1. CuBiP2S6 monolayer, CuInP2S6 structure type, upward-pointing dipole, relaxed from a polar starting structure: DFT-LDA (remark: the same calculation in r2SCAN+rVV10 missed its lab check; another form is lower than the polar one) height of the mobile cation above the layer's middle 1.350 Å
2. AgScP2Se6 monolayer, CuInP2S6 structure type, upward-pointing dipole, relaxed from a polar starting structure: DFT-LDA (remark: the same calculation in r2SCAN+rVV10 missed its lab check; it has no polar well) height of the mobile cation above the layer's middle -0.001 Å